First-principles data

We ran r2SCAN+rVV10 on WMoO6 [#2] (remark: doubtful) and found that its hole mass (harmonic mean over directions) is 1.679 m_e.

When CrCuBaTeS2 [#11] is calculated with HSE06 (remark: doubtful), the hole mass (harmonic mean over directions) is 0.918 m_e.

When Ag2BeSiTe2Se2 [#5] is calculated with PBEsol, the hole mass (harmonic mean over directions) is 0.255 m_e, the shear modulus (Hill average) is 18.77 GPa, the Young's modulus (Hill average) is 50.73 GPa, the highest zone-centre vibration of the computed cell is 471.5 cm⁻¹, the median energy of the optical transitions is 3.990 eV and the energy of mixing from BeAg2SiTe4 and BeAg2SiSe4 in the I-4 structure is 14.57 meV/atom.

We ran PBEsol on CoAuK2O4 [#38] (remark: doubtful: the gap is so narrow that the bands may be inverted) and found that its hole mass (harmonic mean over directions) is 3.620 m_e.

When a 2D slab of W2Se3Te [#10] (2-layer slab) is calculated with TASK, the hole mass (harmonic mean over directions) is 0.912 m_e.

When SnZn2Se4 [#111] is calculated with PBEsol, the hole mass (harmonic mean over directions) is 0.193 m_e and the median energy of the optical transitions is 4.245 eV.

When NbNaK2Se4 [#121] is calculated with PBEsol, the hole mass (harmonic mean over directions) is 0.790 m_e, the shear modulus (Hill average) is 4.00 GPa, the Young's modulus (Hill average) is 11.18 GPa, the elastic constant C11 is 39.66 GPa and the elastic constant C12 is 7.59 GPa.

We ran optB88-vdW on Sn2Hg3Rb2S8 [#2] (remark: doubtful) and found that its hole mass (harmonic mean over directions) is 1.607 m_e.

We ran r2SCAN on MnKCl3 [#127] (remark: not the ground state; doubtful) and found that its hole mass (harmonic mean over directions) is 0.740 m_e.

We ran LDA on a sheet of HgTeCl [P-1] (2 layers) and found that its hole mass (harmonic mean over directions) is 0.303 m_e.

We ran MS2 on ZnCdMgS3 [#44] and found that its hole mass (harmonic mean over directions) is 0.537 m_e.

When BiKSe2 [#160] is calculated with PBEsol, the hole mass (harmonic mean over directions) is 1.187 m_e.

We ran r2SCAN on HfPb2Ba4O8 [#139] and found that its hole mass (harmonic mean over directions) is 0.392 m_e.

When a 2D slab of PtSnTiSe6 [#149] (2-layer slab) is calculated with r2SCAN+rVV10, the hole mass (harmonic mean over directions) is 0.295 m_e.

When Hg4N2ICl [P63/mmc] is calculated with r2SCAN (remark: doubtful), the hole mass (harmonic mean over directions) is 0.854 m_e.

When Cu2ScLuO2SeS [#44] is calculated with PBEsol, the hole mass (harmonic mean over directions) is 0.584 m_e.

When Sr6S5Se [#12] is calculated with PBEsol, the hole mass (harmonic mean over directions) is 0.486 m_e, the shear modulus (Hill average) is 33.57 GPa, the Young's modulus (Hill average) is 82.81 GPa, the Poisson's ratio (Hill average) is 0.233 and the longitudinal speed of sound in a polycrystal is 4.971 km/s.

When Zn4Mg4Te3Se5 [#1] is calculated with r2SCAN, the hole mass (harmonic mean over directions) is 0.459 m_e and the energy of mixing from MgZnTe2 and MgZnSe2 in the Pm structure is 16.14 meV/atom.

We ran r2SCAN+rVV10 on NaSr4Ta3O12 [Im-3m] (remark: doubtful) and found that its hole mass (harmonic mean over directions) is 2.735 m_e.

We ran r2SCAN on SnSrS3 [#148] (remark: doubtful) and found that its hole mass (harmonic mean over directions) is 1.373 m_e.

We ran r2SCAN on Zn4CdTe5 [#82] and found that its hole mass (harmonic mean over directions) is 0.223 m_e.

When ZrHf3Se8 [#1] is calculated with PBEsol, the hole mass (harmonic mean over directions) is 0.251 m_e and the energy of mixing from ZrSe2 and HfSe2 in the Pca21 structure is -0.081 meV/atom.

When CoSr3C3P3 [#176] is calculated with r2SCAN+rVV10 (remark: doubtful), the hole mass (harmonic mean over directions) is 2.471 m_e.

We ran optB88-vdW+U on ZnCaS2 [#59] and found that its hole mass (harmonic mean over directions) is 0.549 m_e.